Calculated properties

compound	space group	system	theory	result
W<sub>5</sub>N<sub>6</sub>	P6<sub>3</sub>/mcm	fixed Nb<sub>5</sub>N<sub>6</sub> cell	DFT (PBE)	mean distance to the nearest neighbour 2.151 Å; mean distance from the W site to its 6 nearest neighbours 2.167 Å
Mo<sub>2</sub>Ni	I4/mmm	fixed TiMo<sub>2</sub> cell	DFT (PBEsol)	mean distance to the nearest neighbour 2.678 Å; mean distance from the Ni site to its 8 nearest neighbours 2.743 Å
ZrHfAs<sub>4</sub>	Pmn2<sub>1</sub>	ε<sub>biax</sub> = +3% in the (100) plane, all other strains zero	DFT-LDA	mean distance to the nearest neighbour 2.733 Å; shortest distance from Zr to its first shell of neighbours 2.805 Å; longest distance from Zr to its first shell of neighbours 3.027 Å
NiAs-type NiSe	-	ε<sub>biax</sub> = +2% in the (0001) plane, all other strains zero	DFT (PBEsol)	mean distance to the nearest neighbour 2.501 Å; shortest distance from Se to its first shell of neighbours 2.501 Å; longest distance from Se to its first shell of neighbours 2.501 Å
LiPt6Pd	P4/mmm	-3% uniaxial strain along [001], other dimensions held	DFT (PBE)	mean distance to the nearest neighbour 2.706 Å; shortest distance from Li to its first shell of neighbours 2.686 Å; longest distance from Li to its first shell of neighbours 2.766 Å
CdMg<sub>3</sub>Te<sub>4</sub>	P-43m	strained +3.38% in shear between [001] and [110]	DFT (PBE)	mean distance to the nearest neighbour 2.814 Å; shortest distance from Cd to its first shell of neighbours 2.859 Å; longest distance from Cd to its first shell of neighbours 2.878 Å
Co2PtSi6	Immm	on the lattice of Co2NiSi6	DFT (PBEsol)	mean distance to the nearest neighbour 2.267 Å; mean distance from the Pt site to its 8 nearest neighbours 2.407 Å
Pb<sub>4</sub>NF<sub>4</sub>Cl	Cm	fixed Sn<sub>4</sub>NF<sub>4</sub>Cl cell	rVV10	mean distance to the nearest neighbour 2.312 Å; mean distance from the Pb site to its first shell of neighbours 2.377 Å
Ti<sub>2</sub>SrCaO<sub>6</sub>	Amm2	ε<sub>biax</sub> = -3% in the (001) plane, all other strains zero	r2SCAN meta-GGA	mean distance to the nearest neighbour 2.003 Å; shortest distance from Ti to its first shell of neighbours 1.855 Å; longest distance from Ti to its first shell of neighbours 1.993 Å
ZrTi3N4	R-3m	+3% biaxial strain in the (0001) plane, other dimensions held	DFT (PBE)	mean distance to the nearest neighbour 2.202 Å; shortest distance from Ti to its first shell of neighbours 2.189 Å; longest distance from Ti to its first shell of neighbours 2.194 Å
MgHg3ZnTe5	Cm	on the lattice of MgCd3ZnTe5	DFT (PBEsol)	mean distance to the nearest neighbour 2.730 Å; mean distance from the Hg site to its 4 nearest neighbours 2.813 Å
Bi<sub>2</sub>S<sub>3</sub>	R-3m	fixed Bi<sub>2</sub>Se<sub>3</sub> cell	PBE+D3(BJ)	mean distance to the nearest neighbour 2.814 Å; mean distance from the S site to its first shell of neighbours 2.889 Å
YZn	Pm-3m	on the lattice of YCu	DFT (PBEsol)	mean distance to the nearest neighbour 2.969 Å; mean distance from the Zn site to its 8 nearest neighbours 2.969 Å
SiGe	P6<sub>3</sub>mc	strained +4.5% in shear between [11-20] and [1-100]	DFT (PBE)	mean distance to the nearest neighbour 2.410 Å; shortest distance from Ge to its first shell of neighbours 2.409 Å; longest distance from Ge to its first shell of neighbours 2.463 Å
MgSe	F-43m	fixed MgS cell	DFT (PBE)	mean distance to the nearest neighbour 2.466 Å; mean distance from the Se site to its 4 nearest neighbours 2.466 Å
Pb2HfNbO6	P4/mmm	+2.25% biaxial strain in the (100) plane, other dimensions held	DFT (PBEsol)	mean distance to the nearest neighbour 2.221 Å; shortest distance from Hf to its first shell of neighbours 2.037 Å; longest distance from Hf to its first shell of neighbours 2.125 Å